DFT results

Q: What does PBEsol give for Ti solute substituting for Mo at the edge dislocation with Burgers vector 1/2⟨111⟩ in Mo (Im-3m, cubic) (slip vector 1/2⟨111⟩ on (110), line sense along ⟨112⟩, one defect per 7.7 Å of dislocation length)?
A: The shortest interatomic distance to Ti in the bulk crystal is 2.72 Å and the Löwdin charge of Ti in the bulk is 0.28 e.

Task: estimate the r2SCAN result for titanium on the silicon sublattice at the Si core of a basal 30° Shockley partial in SiC (P6_3mc, hexagonal) (4H polytype, Burgers vector 1/3⟨1-100⟩, line along ⟨11-20⟩, glide plane (0001), core structure: glide set, with its core atoms paired along the line, one defect per 12.3 Å of line).
Answer: dNN(Ti) at the dislocation core, q = 0 2.02 Å, Löwdin Q(Ti), core site, charge state 0 1.20 e, core-centre distance of the minimum-energy site, charge 0 2.7 Å and excess Voronoi volume, in the undecorated dislocation core, of the lowest-energy site for defect charge 0 4.3 %

Q: What does RPBE give for titanium solute on a cobalt site at an edge ⟨a⟩ dislocation on the basal plane of Co (P6_3/mmc, hexagonal) (dislocation with 1/3⟨11-20⟩ Burgers vector on the (0001) slip plane, line parallel to ⟨1-100⟩, supercell length 8.7 Å per defect along the line)?
A: The shortest bond length of Ti at the dislocation core is 2.5 Å, the Löwdin atomic charge of Ti at the dislocation core is 0.15 e, the Hirshfeld magnetic moment of Ti at the dislocation core is 0.73 μ_B, the distance of the lowest-energy site from the dislocation core centre is 3.1 Å and the excess Voronoi cell volume at its preferred segregation site in the solute-free core is 6.3 %.

Q: What does PBEsol give for Ti on Ru's site at the prismatic ⟨a⟩ edge dislocation in Ru (P63/mmc) (Burgers vector 1/3⟨11-20⟩, line along [0001], glide plane (1-100), one defect per 8.5 Å of line)?
A: The shortest interatomic distance to Ti in the bulk crystal is 2.64 Å and the Löwdin charge of Ti in the bulk is 0.34 e.

Task: estimate the r2SCAN result for Ti on Si's site at the 90° Shockley partial in Si (Fd-3m) (Burgers vector 1/6⟨112⟩, line along ⟨110⟩, glide plane (111), core structure: glide set, with the double-period reconstruction, one defect per 15.4 Å of line).
Answer: d_min(Ti–X) in bulk, X = any neighboring atom, charge state 0 2.5 Å, q_Löwdin(Ti), bulk, defect charge 0 0.92 e and ΔV_rel (bulk, q = 0) 9.2 Å^3